Crystal & Case & Functional & Remark & Static permittivity perpendicular to c (at fixed strain) & Static permittivity along c (at fixed strain) \\
\hline
wurtzite-structure GaN with an overall cation-site Sc fraction of 25% and the dopants filling adjacent cation layers along c in turn & Ga36Sc12N48 supercell, cell shape and volume relaxed to zero stress & LDA & not checked against measurements & 10.97 & 11.82 \\
wurtzite Al0.83Sc0.17N alloyed with Lu at 2.08% of the cation sites & 0 GPa, Al39Sc8LuN48 quasirandom supercell, single configuration & LDA & - & 9.06 & 11.47 \\
wurtzite Al0.83Sc0.17N alloyed with Lu at 16.7% of the cation sites & 0 GPa, Al32Sc8Lu8N48 quasirandom supercell, single configuration & LDA & - & 9.79 & 13.00 \\
wurtzite-phase Al0.67Sc0.33N in which phosphorus occupies 8.33% of the anion positions & 0 GPa, Al32Sc16P4N44 quasirandom supercell, single configuration & HSE & - & 10.20 & 13.64 \\
Mg and Ta co-doped wurtzite AlN (16.7% and 8.33% of cation sites, respectively) & 0 GPa, Al36Mg8Ta4N48 quasirandom supercell, single configuration & GGA-PBEsol & - & 9.06 & 11.14 \\
wurtzite ZnO with Mg on 16.7% of the cation sites & (0001) film at +3% biaxial strain, one quasi-random Zn40Mg8O48 cell & r²SCAN & not checked against measurements & 8.59 & 9.95 \\
wurtzite Al0.75Sc0.25N with Si on 18.8% of the cation sites and compensating vacancies on 6.25% of the cation sites & stress-free, one quasi-random Al24Sc12Si9N48 cell & r²SCAN & - & 9.45 & 16.55 \\
Mg and Ti co-doped wurtzite AlN (16.7% and 16.7% of cation sites, respectively) & (0001) epitaxial film, +2% biaxial strain, alloy modeled by one Al32Mg8Ti8N48 SQS & r²SCAN & not checked against measurements & 9.72 & 12.79 \\
wurtzite GaN alloyed with Nd at 16.7% of the cation sites & 0 GPa, Ga40Nd8N48 quasirandom supercell, single configuration & r²SCAN+rVV10 & not checked against measurements & 11.61 & 13.30 \\
wurtzite Al0.67Sc0.33N alloyed with Gd at 8.33% of the cation sites & 0 GPa, Al28Sc16Gd4N48 quasirandom supercell, single configuration & r²SCAN & - & 10.27 & 13.93 \\
w-AlN with 12.5% of the cation sites occupied by Mg and 12.5% by Zr (dopants in every other c-plane only) & Al36Mg6Zr6N48 supercell, cell shape and volume relaxed to zero stress & r²SCAN+rVV10 & - & 9.17 & 10.90 \\
wurtzite AlN with Zn on 16.7% of the cation sites and Zr on 16.7% of the cation sites & (0001) film at -2% biaxial strain, one quasi-random Al32Zn8Zr8N48 cell & r²SCAN+rVV10 & not checked against measurements & 9.95 & 12.93 \\